First-principles data

crystal, symmetry, case, theory, electron-phonon coupling λ
cubic NiSc₄Tc₃, Im3̄m, -, linear response in PBEsol, 1.07
hexagonal B₄MgNa, P6/mmm, spin-orbit: if heavy, linear response in r2SCAN, 0.75